DFT results

At the LAK on r2SCAN geometries level, an O atom (bonded to 2 In and 1 Ga; 3.22 Å from the defect) at interstitial H (charge +1; as a hydroxyl; nearest metals Zn at 2.2 Å, In at 2.5 Å, In at 2.6 Å, Ga at 2.6 Å and In at 2.7 Å) in glassy InGaZnO$_4$ (remark: such values missed their lab check; a learned potential made the glass) shows a C_Q (e²qQ/h) of ¹⁷O of 4.06 MHz.

According to HSE06 on r2SCAN geometries, an O atom (bonded to 2 Ga and 1 Zn at 1.83 to 2.03 Å) in amorphous In-Ga-Zn-O (In:Ga:Zn = 1:2:1) (melt-quench model no. 4, without defects) (remark: such values missed their lab check; a learned potential made the glass) has a C_Q (e²qQ/h) of ¹⁷O of -5.75 MHz.

According to HSE06 on r2SCAN geometries, an O atom (bonded to 1 In, 1 Ga and 2 Zn; 2.34 Å from the defect) at an O vacancy holding two H (charge 0; as two H on metals; the missing O was bonded to 3 In and 1 Ga; nearest metals Ga at 1.8 Å, In at 2.3 Å, In at 2.7 Å, In at 2.7 Å and In at 3.4 Å) in amorphous In-Ga-Zn-O (In:Ga:Zn = 3:1:1) (remark: such values missed their lab check; a learned potential made the glass) has a C_Q (e²qQ/h) of ¹⁷O of -2.07 MHz.

At the LAK on r2SCAN geometries level, an O atom (bonded to 1 In and 3 Ga; 2.43 Å from the defect) at an O vacancy holding one H (charge -1; as H on metal; the missing O was bonded to 2 In and 2 Ga; nearest metals Ga at 1.9 Å, Ga at 2.4 Å, In at 2.5 Å, In at 2.6 Å and In at 2.7 Å) in In-Ga-O in the amorphous phase (In:Ga at. ratio 1:2) (remark: such values missed their lab check; a learned potential made the glass; metals trap two of the electrons, and in HSE06 such forms are almost never as stable as charge +1) shows a C_Q (e²qQ/h) of ¹⁷O of 2.59 MHz.

According to r2SCAN with semicore states, an O atom (bonded to 2 In and 1 Ga at 1.80 to 2.15 Å) in amorphous In-Ga oxide (In:Ga = 3:1) (defect-free, quenched sample 3) (remark: such values missed their lab check; a learned potential made the glass) has a C_Q (e²qQ/h) of ¹⁷O of 5.52 MHz.

According to DFT (r2SCAN), an O atom (bonded to 2 In, 1 Ga and 1 Zn; 3.32 Å from the defect) at interstitial H (charge +1; as a hydroxyl; nearest metals Zn at 2.2 Å, Zn at 2.5 Å, In at 2.6 Å, In at 2.7 Å and Ga at 2.9 Å) in amorphous In-Ga-Zn-O (In:Ga:Zn = 5:1:6) (remark: such values missed their lab check; a learned potential made the glass) has a C_Q (e²qQ/h) of ¹⁷O of -2.81 MHz and a quadrupolar asymmetry parameter η$_Q$ of 0.88.

According to HSE06 on r2SCAN geometries, an O atom (bonded to 2 In and 1 Zn; to 3 In and 1 Zn without the defect; 3.74 Å from the defect) at interstitial H (charge -1; as a hydroxyl; nearest metals Zn at 2.3 Å, In at 2.5 Å, In at 2.6 Å, In at 2.8 Å and In at 2.8 Å) in In-Zn-O in the amorphous phase (In:Zn at. ratio 1:1) (remark: such values missed their lab check; a learned potential made the glass; metals trap two of the electrons, and in HSE06 such forms are almost never as stable as charge +1; includes a lasting rearrangement of the glass) has a C_Q (e²qQ/h) of ¹⁷O of 1.89 MHz.

At the DFT (r2SCAN) level, an O atom (bonded to 3 In and 1 Zn; 3.37 Å from the defect) at an O vacancy holding one H (charge +1; as H on metal; the missing O was bonded to 1 In, 1 Ga and 2 Zn; nearest metals Ga at 1.7 Å, Zn at 2.1 Å, In at 2.5 Å, Zn at 2.8 Å and Zn at 3.5 Å) in amorphous In-Ga-Zn oxide (In:Ga:Zn = 4:2:3) (remark: such values missed their lab check; a learned potential made the glass) shows a C_Q (e²qQ/h) of ¹⁷O of 2.37 MHz and a quadrupolar asymmetry parameter η$_Q$ of 0.73.

At the LAK on r2SCAN geometries level, an O atom (bonded to 3 In at 2.06 to 2.11 Å) in In-Zn-O in the amorphous phase (In:Zn at. ratio 2:1) (melt-quench model no. 1, without defects) (remark: such values missed their lab check; a learned potential made the glass; the sign means little, as η is near 1) shows a C_Q (e²qQ/h) of ¹⁷O of -3.91 MHz.

At the DFT (r2SCAN) level, an O atom (bonded to 2 In and 1 Ga; 2.91 Å from the defect) at interstitial H (charge -1; as H on metal; nearest metals Zn at 1.7 Å, Zn at 1.7 Å, In at 2.5 Å, Ga at 3.0 Å and Zn at 3.2 Å) in amorphous In-Ga-Zn oxide (In:Ga:Zn = 2:1:1) (remark: such values missed their lab check; a learned potential made the glass; usually not the lowest form at this charge) shows a C_Q (e²qQ/h) of ¹⁷O of 4.08 MHz and a quadrupolar asymmetry parameter η$_Q$ of 0.24.

According to HSE06 on r2SCAN geometries, an O atom (bonded to 3 In and 1 Zn; 3.76 Å from the defect) at an O vacancy holding two H (charge +2; as one H on metal and a hydroxyl; the missing O was bonded to 2 In and 1 Ga; nearest metals In at 2.1 Å, In at 2.4 Å, Ga at 2.4 Å, Ga at 3.2 Å and Zn at 3.5 Å) in amorphous In-Ga-Zn-O (In:Ga:Zn = 3:1:2) (remark: such values missed their lab check; a learned potential made the glass) has a C_Q (e²qQ/h) of ¹⁷O of -1.45 MHz.

At the DFT (r2SCAN) level, an O atom (bonded to 3 Ga at 1.85 to 1.92 Å) in In-Ga-O in the amorphous phase (In:Ga at. ratio 1:5) (melt-quench model no. 1, without defects) (remark: such values missed their lab check; a learned potential made the glass) shows a C_Q (e²qQ/h) of ¹⁷O of 4.64 MHz and a quadrupolar asymmetry parameter η$_Q$ of 0.17.

At the DFT (r2SCAN) level, an O atom (bonded to 3 In and 1 Ga at 2.09 to 2.18 Å) in amorphous In-Ga-Zn-O (In:Ga:Zn = 2:2:1) (melt-quench model no. 2, without defects) (remark: such values missed their lab check; a learned potential made the glass) shows a C_Q (e²qQ/h) of ¹⁷O of 1.59 MHz and a quadrupolar asymmetry parameter η$_Q$ of 0.46.

According to DFT (r2SCAN), an O atom (bonded to 3 Ga; 2.87 Å from the defect) at an O vacancy (charge 0; the missing O was bonded to 2 Ga and 2 Zn; nearest metals Ga at 1.5 Å, Ga at 1.7 Å, Zn at 2.5 Å, Zn at 2.6 Å and Ga at 3.3 Å) in Ga-Zn-O in the amorphous phase (Ga:Zn at. ratio 5:1) (remark: such values missed their lab check; a learned potential made the glass) has a C_Q (e²qQ/h) of ¹⁷O of 3.94 MHz and a quadrupolar asymmetry parameter η$_Q$ of 0.57.

At the DFT (r2SCAN) level, an O atom (bonded to 3 In and 1 Ga at 1.86 to 2.46 Å) in amorphous In-Ga-Zn-O (In:Ga:Zn = 5:1:3) (melt-quench model no. 4, without defects) (remark: such values missed their lab check; a learned potential made the glass) shows a C_Q (e²qQ/h) of ¹⁷O of 3.15 MHz and a quadrupolar asymmetry parameter η$_Q$ of 0.75.

At the HSE06 on r2SCAN geometries level, an O atom (bonded to 1 In and 2 Ga; 2.93 Å from the defect) at interstitial H (charge +1; as a hydroxyl; nearest metals Ga at 2.4 Å, Zn at 2.5 Å, Ga at 2.9 Å, In at 3.0 Å and In at 3.0 Å) in amorphous In-Ga-Zn-O (In:Ga:Zn = 1:3:2) (remark: such values missed their lab check; a learned potential made the glass) shows a C_Q (e²qQ/h) of ¹⁷O of 5.67 MHz.

According to HSE06 on r2SCAN geometries, an O atom (bonded to 3 Ga; 3.58 Å from the defect) at interstitial H (charge +1; as a hydroxyl; nearest metals In at 2.7 Å, In at 2.7 Å, Ga at 2.8 Å, In at 2.8 Å and In at 2.9 Å) in amorphous In-Ga oxide (In:Ga = 1:1) (remark: such values missed their lab check; a learned potential made the glass; includes a lasting rearrangement of the glass) has a C_Q (e²qQ/h) of ¹⁷O of 6.22 MHz.

According to LAK on r2SCAN geometries, an O atom (bonded to 1 In and 2 Ga; 2.63 Å from the defect) at an O vacancy holding two H (charge +2; as one H on metal and a hydroxyl; the missing O was bonded to 1 In and 2 Ga; nearest metals Ga at 1.6 Å, Ga at 2.0 Å, In at 2.6 Å, Ga at 3.2 Å and Ga at 3.3 Å) in amorphous In-Ga-Zn oxide (In:Ga:Zn = 1:4:1) (remark: such values missed their lab check; a learned potential made the glass) has a C_Q (e²qQ/h) of ¹⁷O of 5.10 MHz.